{"compound": "Al7Hf6", "space_group": "#166", "method": "PBEsol, at 300 K with vibrations", "finite-temperature volume V at 300 K (DFT-PBEsol, vibrations included) [Å^3/atom]": 18.06}
{"compound": "Au2XeSe", "space_group": "P4/nmm", "method": "r2SCAN+D4", "average volume per atom [Å^3/atom]": 37}
{"compound": "Hf2Tc3Ir", "space_group": "P63/mmc", "method": "r²SCAN", "calculated bandgap energy [eV]": 0.0}
{"compound": "Co2NiP6", "space_group": "P21/c", "method": "r²SCAN", "average volume per atom [Å^3/atom]": 13}